r2SCAN predicts that marcasite-type RuP2 [Pnnm] has a C11 of 416 GPa, a C12 of 119 GPa, a C13 of 131 GPa, a C22 of 504 GPa, a C23 of 44.6 GPa and a C33 of 327 GPa.
r2SCAN gives Ca2Pt6Ge [C2/m] a spectral reflectance R(λ) at 450 nm of 53 %, a spectral reflectance R(λ) at 550 nm of 59 %, a spectral reflectance R(λ) at 633 nm of 65 % and a spectral reflectance R(λ) at 650 nm of 65 %.
r2SCAN gives Zr7O8N4 [P-1] a C24 of 12.4 GPa, a C25 of -4.5 GPa, a C26 of 20.8 GPa, a C34 of 37.8 GPa, a C35 of 7.7 GPa and a C36 of -17.1 GPa.
r2SCAN+U gives NpBaCsBr6 [P-31c] an energy above the convex hull of 57 meV atom⁻¹ and a ρ of 3.85 g/cm3.
r2SCAN predicts that Zr8CN2 [C2/m] has a number of 4d electrons per zirconium atom in filled states of 2.9, an occupied Zr 4d band centre relative to E_F of -1.72 eV, a number of 2p electrons per carbon atom in filled states of 3.3, an occupied C 2p band centre relative to E_F of -2.95 eV, a number of 2p electrons per nitrogen atom in filled states of 4.1 and an occupied N 2p band centre relative to E_F of -4.55 eV.
r2SCAN predicts that GaHfF5 [C2/c] has a number of 2p electrons per fluorine atom in filled states of 5.5 and a mean energy of the filled fluorine 2p states measured from the valence band edge of -4.50 eV.
r2SCAN predicts that Ga2CrSc6 [P-62m] has a modulus of the gallium nuclear quadrupole coupling e²Qq/h of 46.3 MHz and a highest pure quadrupole resonance frequency of gallium of 23.2 MHz.
r2SCAN gives Zn3PdY3Ge2 [P-62m] an average Bader volume per Y atom of 15.8 Å³, an average Bader volume per Pd atom of 23.5 Å³, an average Bader volume per Zn atom of 17.1 Å³ and an average Bader volume per Ge atom of 26.9 Å³.
r2SCAN+rVV10 predicts that ZnAs2F8 [C2/c] has a V/N of 14 A^3/atom.
r2SCAN gives Zn5Co6Hf [Cmmm] a V/N of 13 A^3/atom.
r2SCAN predicts that NpNdBaO6 [P-31c] has an enthalpy of formation of -3.1 eV per atom.
r2SCAN+rVV10 gives Y6Sb3AsS2 [C2/m] a shear modulus μ of 49.4 GPa, an elastic modulus of 122 GPa, a Poisson's ratio of 0.24, a ρ of 5.59 g/cm3, a K of 77.2 GPa and an elastic anisotropy index Aᵁ of 0.86.